DFT results

Crystal & Case & Functional & Remark & Result \\
\hline
tricarbonyl(1,3-cyclohexadiene)ruthenium adsorbed on hydroxylated monoclinic HfO2(-111), with 2.3 terminal OH and 2.3 bridging OH per nm² & intact molecule, surface coverage 0.76 nm^-2 & r2SCAN+rVV10 & - & length of the shortest adsorbate-to-surface O-Hf bond 2.54 Å; largest change in Ru-C bond length on adsorption -0.021 Å; largest change in C-O bond length on adsorption 0.013 Å \\
O2 on the mixed hafnium/nitrogen-terminated HfN (100) surface & - & rev-vdW-DF2 & the program warned about an electronic state & d(O_ads–Hf_surf), shortest 2.04 Å; O-O bond length of the adsorbed species 1.46 Å \\